Calculated properties

| Compound | Case | Method | Remark | Result |
|---|---|---|---|---|
| shorted thin-film capacitor of wurtzite-structured Al$_{0.67}$Sc$_{0.33}$N(0001) with Ti-terminated TiN(111) as top and bottom electrodes | 8 cation planes thick, ordered alloy with zigzag chains of the rarer cation, rock-salt TiN strained to fit the film, abrupt single-domain model, with 1 N added for each outermost cation at its top interface, polarized away from the top interface | LDA on r2SCAN+rVV10 geometries | not checked against measurements; the electrode is strained by up to 5.6%; an electrode reconstructed; includes any change in the interface's reconstruction | formation energy with respect to the stoichiometric interface and N$_2$ at 0 K, without corrections -0.77 eV per N added |
| Ag_Al defect 2.4 Å below the Al(111) surface | - | rev-vdW-DF2 | this method missed its lab check on pure metals | E$_f$(Ag_Al) with respect to solid Ag and Al 0.09 eV; energy of segregation from the corresponding site 4.7 Å deep to this site (negative if favorable) -0.02 eV |
| the reaction CH3NH* → CH2NH* + H* on Al/Sc-terminated Al3Sc(111) | - | rev-vdW-DF2 | not checked against measurements | reaction energy for separately adsorbed reactants and products -0.13 eV |
| reaction cyclo[C(CF3)CHC(CF3)OSiHO]* → SiHOC(CF3)(CHC(CF3)(O))* on Rh(111) | - | r2SCAN+rVV10//rev-vdW-DF2 | the same calculation in rev-vdW-DF2 missed its lab check; the slab's lower magnetic state isn't used | transition-state energy relative to the adsorbed reactant 0.52 eV |